Simulation summary

PBEsol predicts that La$_2$NiBi$_6$ intermetallic (P$\bar{4}$m2) has a mass density of 10.05 g cm⁻³ and a density of states at the Fermi energy of 0.48 per eV per atom.

r²SCAN+rVV10 gives the sodium aluminum sulfide NaAlS$_2$ (Pbca) a mass density of 2.18 g cm⁻³, a signed distance to the hull of all other phases (positive above) of 11 meV per atom and a crystal binding energy relative to isolated atoms of 4.17 eV atom⁻¹.

r²SCAN gives B5 C5 Na4 (Cm) a mass density of 2.41 g cm⁻³, a signed distance to the hull of all other phases (positive above) of 47 meV per atom, a crystal binding energy relative to isolated atoms of 5.34 eV atom⁻¹ and a density of states at the Fermi energy of 0.19 per eV per atom.

revTPSS predicts that ScMn$_2$Co$_4$Ga intermetallic (P4/mmm) has a mass density of 7.99 g cm⁻³ and a density of states at the Fermi energy of 0.45 per eV per atom.

r²SCAN gives the thulium cobalt carbide TmCoC$_2$ (Amm2) a mass density of 9.17 g cm⁻³, a signed distance to the hull of all other phases (positive above) of -63 meV per atom and a density of states at the Fermi energy of 0.36 per eV per atom.

r²SCAN predicts that CoRhGa6 (Cmmm) has a mass density of 7.38 g cm⁻³, a signed distance to the hull of all other phases (positive above) of 10 meV per atom, a crystal binding energy relative to isolated atoms of 3.71 eV atom⁻¹ and a density of states at the Fermi energy of 0.26 per eV per atom.

r²SCAN gives Li3Pd4Be16Al (R3m) a mass density of 4.40 g cm⁻³, a signed distance to the hull of all other phases (positive above) of 38 meV per atom, a crystal binding energy relative to isolated atoms of 3.87 eV atom⁻¹ and a density of states at the Fermi energy of 0.16 per eV per atom.

r²SCAN+rVV10 gives Cd3 Ge1 Li2 S1 Se2 Te3 (Cm) a mass density of 4.70 g cm⁻³, a signed distance to the hull of all other phases (positive above) of 83 meV per atom and a crystal binding energy relative to isolated atoms of 2.93 eV atom⁻¹.

r²SCAN+rVV10 predicts that the lithium copper bismuth antimonide LiCu$_2$Bi$_8$Sb (P3m1) has a mass density of 9.03 g cm⁻³, a signed distance to the hull of all other phases (positive above) of 84 meV per atom, a crystal binding energy relative to isolated atoms of 2.76 eV atom⁻¹ and a density of states at the Fermi energy of 0.115 per eV per atom.

r²SCAN+rVV10 gives O5 Sb2 Ti1 (C2/c) a mass density of 5.44 g cm⁻³, a signed distance to the hull of all other phases (positive above) of 67 meV per atom and a crystal binding energy relative to isolated atoms of 5.20 eV atom⁻¹.

r²SCAN predicts that Rb2SrBeI4Br2 (Cmc21) has a mass density of 3.69 g cm⁻³, a signed distance to the hull of all other phases (positive above) of 36 meV per atom and a crystal binding energy relative to isolated atoms of 3.09 eV atom⁻¹.

r²SCAN gives the titanium niobium germanide TiNbGe$_4$ (F222) a mass density of 7.45 g cm⁻³, a signed distance to the hull of all other phases (positive above) of 37 meV per atom, a crystal binding energy relative to isolated atoms of 4.79 eV atom⁻¹ and a density of states at the Fermi energy of 0.34 per eV per atom.

r²SCAN gives the rhenium boride Re$_3$B (Cmcm) a mass density of 19.20 g cm⁻³, a signed distance to the hull of all other phases (positive above) of -25 meV per atom, a crystal binding energy relative to isolated atoms of 7.43 eV atom⁻¹ and a density of states at the Fermi energy of 0.54 per eV per atom. Measurements on it find a density of 19.66 g/cm³ (X-ray density).

r²SCAN gives the lithium beryllium aluminum sulfide LiBe$_2$AlS$_4$ (I$\bar{4}$) a mass density of 2.24 g cm⁻³, a signed distance to the hull of all other phases (positive above) of 44 meV per atom and a crystal binding energy relative to isolated atoms of 4.38 eV atom⁻¹.

r²SCAN gives the rubidium tantalum nitride RbTaN$_2$ (Fd$\bar{3}$m) a mass density of 5.64 g cm⁻³ and a crystal binding energy relative to isolated atoms of 5.63 eV atom⁻¹.

r²SCAN+D4 predicts that α-GeSe (Pnma) has a mass density of 5.25 g cm⁻³ and a signed distance to the hull of all other phases (positive above) of 18 meV per atom. Experimentally, it has a density of 5.6 g/cm³.

r²SCAN+rVV10 gives the scandium indium telluride Sc$_3$In$_2$Te$_6$ (C2/m) a mass density of 5.54 g cm⁻³, a signed distance to the hull of all other phases (positive above) of 42 meV per atom, a crystal binding energy relative to isolated atoms of 4.06 eV atom⁻¹ and a density of states at the Fermi energy of 0.29 per eV per atom.

r²SCAN+rVV10 predicts that Rb$_4$Sr$_{28}$Sn$_{11}$Bi$_{28}$ intermetallic (P23) has a mass density of 5.98 g cm⁻³, a signed distance to the hull of all other phases (positive above) of 87 meV per atom and a crystal binding energy relative to isolated atoms of 3.13 eV atom⁻¹.

r²SCAN+rVV10 gives HgS (mercury sulfide) (C2/c) a mass density of 8.09 g cm⁻³, a signed distance to the hull of all other phases (positive above) of 11 meV per atom and a crystal binding energy relative to isolated atoms of 2.14 eV atom⁻¹. Experimentally, HgS (phase not stated) has a density of 8.19 g/cm³ and a cohesive energy of 398.3 kJ/mol (enthalpy of atomisation at 298 K).

r²SCAN+rVV10 predicts that the sodium lutetium sulfide Na$_2$LuS$_2$ (P$\bar{3}$m1) has a mass density of 3.76 g cm⁻³, a signed distance to the hull of all other phases (positive above) of 32 meV per atom, a crystal binding energy relative to isolated atoms of 4.26 eV atom⁻¹ and a density of states at the Fermi energy of 0.17 per eV per atom.

r²SCAN predicts that LiHoMgWN4 (P21/c) has a mass density of 6.73 g cm⁻³ and a signed distance to the hull of all other phases (positive above) of 42 meV per atom.

r²SCAN gives Si2O3 (R-3c) a mass density of 2.27 g cm⁻³, a signed distance to the hull of all other phases (positive above) of 133 meV per atom and a crystal binding energy relative to isolated atoms of 6.16 eV atom⁻¹.

r²SCAN predicts that CuAu-ordered copper indium telluride (P$\bar{4}$m2) has a mass density of 5.93 g cm⁻³, a signed distance to the hull of all other phases (positive above) of -28 meV per atom and a crystal binding energy relative to isolated atoms of 3.07 eV atom⁻¹. In experiments on CuInTe2 (I-42d), the cohesive energy is 2.78 eV per atom (heat of atomization). In experiments on CuInTe2 (chalcopyrite, I-42d), the density is 6.1 g/cm³.

r²SCAN+rVV10 gives Cr1 F10 Kr2 (R$\bar{3}$m) a mass density of 2.14 g cm⁻³, a signed distance to the hull of all other phases (positive above) of 78 meV per atom and a crystal binding energy relative to isolated atoms of 2.11 eV atom⁻¹.

r²SCAN predicts that PtAl4 (C2/m) has a mass density of 5.97 g cm⁻³, a signed distance to the hull of all other phases (positive above) of 12 meV per atom, a crystal binding energy relative to isolated atoms of 4.58 eV atom⁻¹ and a density of states at the Fermi energy of 0.10 per eV per atom.

r²SCAN+U predicts that the scandium molybdenum oxide ScMoO$_2$ (C2/c) has a mass density of 5.14 g cm⁻³ and a signed distance to the hull of all other phases (positive above) of 277 meV per atom.

r²SCAN gives ordered Ga$_{0.5}$Al$_{0.5}$N (R3m) a mass density of 4.75 g cm⁻³, a signed distance to the hull of all other phases (positive above) of 21 meV per atom and a crystal binding energy relative to isolated atoms of 5.12 eV atom⁻¹.

r²SCAN predicts that Ti$_4$Ru$_3$ intermetallic (I4/mmm) has a mass density of 7.98 g cm⁻³, a signed distance to the hull of all other phases (positive above) of 2 meV per atom, a crystal binding energy relative to isolated atoms of 6.10 eV atom⁻¹ and a density of states at the Fermi energy of 0.49 per eV per atom.

r²SCAN gives the bismuth tin sulfide Bi$_2$SnS$_4$ (R$\bar{3}$m) a mass density of 5.94 g cm⁻³, a signed distance to the hull of all other phases (positive above) of 45 meV per atom and a crystal binding energy relative to isolated atoms of 3.21 eV atom⁻¹.

r²SCAN+rVV10 predicts that Ru$_2$VIn intermetallic (Fm$\bar{3}$m) has a mass density of 10.41 g cm⁻³, a signed distance to the hull of all other phases (positive above) of 50 meV per atom and a crystal binding energy relative to isolated atoms of 5.48 eV atom⁻¹.

r²SCAN predicts that LaBiO2Te (Cmcm) has a mass density of 7.89 g cm⁻³ and a crystal binding energy relative to isolated atoms of 4.96 eV atom⁻¹.

r²SCAN predicts that Ti2Ge2N5 (P-3m1) has a mass density of 5.20 g cm⁻³, a signed distance to the hull of all other phases (positive above) of 54 meV per atom, a crystal binding energy relative to isolated atoms of 5.48 eV atom⁻¹ and a density of states at the Fermi energy of 0.16 per eV per atom.